| Formula | Symmetry | Case | Method | Result |
|---|---|---|---|---|
| ordered HfTe0.25Se0.75 | #5 | +1.6% biaxial strain in the (010) plane, other dimensions held | r²SCAN | mean distance to the nearest neighbour 2.755 Å; shortest distance from Se to its first shell of neighbours 2.733 Å; longest distance from Se to its first shell of neighbours 2.809 Å |
| Mn2FePb3 intermetallic | #65 | on the lattice of Mn2FeSn3 | HSE06 | density of states within about 0.2 eV of the Fermi level 0.286 states/eV per atom; spin polarisation near the Fermi level 6.90 %; largest spin moment on one atom 4.108 μB |
| IrCo5Ag2 | Amm2 | - | HSE12 | density of states within about 0.2 eV of the Fermi level 0.239 states/eV per atom; spin polarisation near the Fermi level -22.55 %; largest spin moment on one atom 2.392 μB |
| C8H8Br4 | #14 | - | r2SCAN+SOC | hole mass (harmonic mean over directions) 1.498 m_e |
| C7H4BrNS | P21 | - | TASK | calculated band gap 3.09 eV |
| CuIr7 intermetallic | #225 | - | optB88-vdW | density of states within about 0.2 eV of the Fermi level 1.352 states/eV per atom |
| NaPbRhH6 (sodium lead rhodium hydride) | #216 | - | r²SCAN | density 5.597 g/cm³; mean distance to the nearest neighbour 1.873 Å; lattice constant a 7.383 Å; mean distance from the Rh site to its 6 nearest neighbours 1.661 Å |
| HfLaNO2 | #51 | at 5 GPa | PBEsol | hole mass (harmonic mean over directions) 0.572 m_e |